{"compound": "a free-standing (100) film of 6 cation layers cut from rock salt (Fm-3m) AlN", "system": "bare", "method": "r2SCAN+rVV10", "remark": "not checked against measurements", "σ_surf along the 2.85 Å cell vector (tension-positive convention) [N/m]": 6.13, "in-plane surface stress normal to the 2.85 Å lattice vector (positive = tensile) [N/m]": 6.13, "magnitude of the surface stress f_xy (x along the 2.85 Å cell edge) [N/m]": 0.00}